First-principles data

Q: What does RPBE//r2SCAN+rVV10 give for a neutral Mg atom on In's site in clean InSb(110) (1.80 nm² cell) (remark: r2SCAN+rVV10 missed its lab check)?
A: The E_seg(6→surface), negative = favourable is 0.31 eV, the segregation energy, 6th atomic layer → 2nd atomic layer (negative = favourable) is 0.02 eV, the segregation energy from the sixth atomic layer to the third atomic layer, negative if favourable is 0.03 eV and the energy of the atom in the fourth layer relative to the sixth layer is 0.01 eV.

Task: estimate the RPBE//r2SCAN+rVV10 result for a neutral C atom on Sb's site in bare InSb(110) (1.80 nm² simulation cell) (remark: r2SCAN+rVV10 missed its lab check).
Answer: E_seg(6→surface), negative = favourable 0.42 eV, segregation energy, 6th atomic layer → 2nd atomic layer (negative = favourable) -0.09 eV, segregation energy from the sixth atomic layer to the third atomic layer, negative if favourable 0.14 eV and energy of the atom in the fourth layer relative to the sixth layer -0.02 eV

Task: estimate the r2SCAN+rVV10 result for a neutral Te atom on Ge's site in (110) face of germanium capped with chlorine atoms (1.36 nm² simulation cell) (remark: this method missed its lab check; includes the strain of a crowded layer).
Answer: E_seg(6→surface), negative = favourable -1.78 eV, segregation energy from the sixth atomic layer to the third atomic layer, negative if favourable -0.57 eV, energy of the atom in the fourth layer relative to the sixth layer -0.17 eV and surface segregation energy, layer 6 to layer 1, with the Cl on the top-layer site desorbed as ½ Cl2 (negative if favorable) -0.51 eV

Q: What does HSE06-D3(BJ)//r2SCAN+rVV10 give for a neutral Ga atom on Al's site in bare AlAs(110) (1.36 nm² simulation cell) (remark: r2SCAN+rVV10 missed its lab check)?
A: The E_seg(6→surface), negative = favourable is -0.21 eV, the segregation energy, 6th atomic layer → 2nd atomic layer (negative = favourable) is 0.04 eV, the segregation energy from the sixth atomic layer to the third atomic layer, negative if favourable is -0.01 eV and the energy of the atom in the fourth layer relative to the sixth layer is 0.00 eV.

Task: estimate the rev-vdW-DF2//r2SCAN+rVV10 result for a neutral N atom on Ge's site in (110) face of germanium capped with hydrogen atoms (1.36 nm² simulation cell) (remark: r2SCAN+rVV10 missed its lab check).
Answer: E_seg(6→surface), negative = favourable -1.29 eV, segregation energy, 6th atomic layer → 2nd atomic layer (negative = favourable) -0.30 eV, segregation energy from the sixth atomic layer to the third atomic layer, negative if favourable -0.04 eV, energy of the atom in the fourth layer relative to the sixth layer -0.03 eV and surface segregation energy, layer 6 to layer 1, with the H on the top-layer site desorbed as ½ H2 (negative if favorable) -1.40 eV

Q: What does r2SCAN+rVV10 give for a neutral Mg atom on In's site in clean InP(110) (1.47 nm² cell) (remark: this method missed its lab check)?
A: The E_seg(6→surface), negative = favourable is -0.13 eV, the segregation energy, 6th atomic layer → 2nd atomic layer (negative = favourable) is 0.02 eV, the segregation energy from the sixth atomic layer to the third atomic layer, negative if favourable is -0.02 eV and the energy of the atom in the fourth layer relative to the sixth layer is -0.02 eV.

Task: estimate the r2SCAN+rVV10 result for a neutral Sn atom on Al's site in clean AlSb(110) (1.61 nm² cell) (remark: this method missed its lab check).
Answer: E_seg(6→surface), negative = favourable -0.92 eV, segregation energy, 6th atomic layer → 2nd atomic layer (negative = favourable) -0.31 eV, segregation energy from the sixth atomic layer to the third atomic layer, negative if favourable -0.27 eV and energy of the atom in the fourth layer relative to the sixth layer -0.16 eV

Task: estimate the r2SCAN+rVV10 result for a neutral Ge atom on In's site in bare InSb(110) (1.80 nm² simulation cell) (remark: this method missed its lab check).
Answer: E_seg(6→surface), negative = favourable -0.37 eV, segregation energy, 6th atomic layer → 2nd atomic layer (negative = favourable) -0.12 eV, segregation energy from the sixth atomic layer to the third atomic layer, negative if favourable -0.08 eV and energy of the atom in the fourth layer relative to the sixth layer 0.00 eV